Simulation summary

crystal & symmetry & case & method & remark & result \\
\hline
Ge0.933Zn0.067Te & R3m & random alloy & hybrid DFT (HSE06) & - & computed bandgap energy 0.87 eV \\
F$_{4}$MoO$_{2}$Rb$_{2}$ & Ama2 & vacant fluorine site (Va$_\text{F}$), 8c site (0.07, 0.38, 0.74), most favorable growth conditions for this defect & r²SCAN with HSE06 band edges & - & formation energy for E$_{F}$ in the middle of the band gap -0.38 eV \\
CaLaPS & R3m & (10$\bar{1}$7) slab, half a plane of S termination above La, from the bulk band edges & hybrid DFT (HSE06) & - & ionization potential (IP) 4.67 eV \\
Ca$_{2}$O$_{6}$RuSc & P2$_{1}$/c & (10$\bar{1}$) slab, O termination above O and O, from the bulk band edges & DFT (r2SCAN) & - & ionization potential (IP) 5.47 eV \\
diamond cubic Si & - & substitutional phosphorus atom next to a substitutional bismuth atom (P$_\text{Si}$–Bi$_\text{Si}$) & hybrid DFT (HSE06) & - & binding energy E$_{b}$ (energy released on pairing) for E$_{F}$ at the VBM -0.48 eV; binding energy E$_{b}$ (energy released on pairing) for E$_{F}$ at midgap -0.48 eV; binding energy E$_{b}$ (energy released on pairing) for E$_{F}$ at the CBM 0.55 eV; binding energy E$_{b}$ (energy released on pairing) for neutral defects 0.55 eV \\
CuS$_{5}$Sn$_{2}$Ti & Cmc2$_{1}$ & (010) slab, Sn termination above S, S, TiS and Sn & r²SCAN+rVV10 & - & outward relaxation of surface Sn atoms relative to the slab center -0.11 angstrom \\
SrZr$_{0.625}$Sn$_{0.375}$O$_{3}$ & Pnma & chemically disordered alloy & DFT (r2SCAN) & - & ΔE$_{f}$ -3.18 eV atom⁻¹ \\
Te$_{4}$V$_{3}$ & C2/m & single Te ↔ V site swap, charge: 0 & DFT (r2SCAN) & ends as another defect, in which an exchanged atom lies far from the site that it was given & formation energy of a close antisite pair 5.23 eV \\
high-temperature monoclinic BiO$_{4}$P & - & fluorine atom occupying an oxygen lattice site (F$_\text{O}$), 2e site (0.37, 0.25, 0.6) & r²SCAN with HSE06 band edges & - & (+1/−1) defect level above the top of the valence band 3.89 eV; (+1/−1) defect level below the bottom of the conduction band 1.40 eV \\
ordered Mg$_{0.25}$Cd$_{0.75}$Te & Amm2 & fluorine atom occupying a tellurium lattice site (F$_\text{Te}$), Wyck. 2b, frac. coords. 0.5 0 0.12 & r²SCAN+rVV10 with HSE06 band edges & - & (+1/−1) defect level above the top of the valence band 1.30 eV; (+1/−1) defect level below the bottom of the conduction band 0.61 eV \\
B$_{6}$Ca$_{2}$O$_{11}$ & P2$_{1}$/c & (010) slab, O termination above Ca, O and BO, from the bulk band edges & DFT (r2SCAN) & - & ionization potential (IP) 6.82 eV \\
WSeS & P-6m2 & (0001) surface, ending in Se over W, from the bulk band edges & r²SCAN+rVV10 & - & electron affinity χ 4.30 eV \\
m-HfO$_{2}$ & - & lutetium atom occupying a hafnium lattice site next to a barium atom occupying a hafnium lattice site (Lu$_\text{Hf}$–Ba$_\text{Hf}$) & PBE0 & the host may rearrange around Ba_Hf–Lu_Hf(0); the host may rearrange around Ba_Hf–Lu_Hf(-1) & acceptor ionization energy (0/−1) 1.22 eV \\
CdZn3Te4 & P-43m & - & r²SCAN+rVV10 & - & computed bandgap energy 1.57 eV \\
GaAlP2 & P-4m2 & self-trapped electron & DFT (r2SCAN) & no self-trapped carrier was found & E$_{ST}$ 0.00 eV \\
ordered Sn$_{0.75}$Ge$_{0.25}$Te & P4/mmm & (100) slab, Sn$_{2}$Te$_{2}$ termination above SnGeTe$_{2}$ and, on the other side, SnGeTe$_{2}$ termination above Sn$_{2}$Te$_{2}$ & r²SCAN+rVV10 & - & surface energy γ̄ (mean of top and bottom surfaces) 0.42 J/m^2; mean tensile surface stress τ (in-plane average) 0.5 N/m \\